First-principles data

| crystal | symmetry | theory | remark | formation energy per atom [eV per atom] |
|---|---|---|---|---|
| mercury lanthanum telluride (HgLaTe2) | R-3m, rhombohedral | PBEsol+D3 | doubtful: it includes the strain energy of another functional's geometry | -0.75 |
| CoCdSb2S2 | Pm, monoclinic | DFT-LDA | - | -0.31 |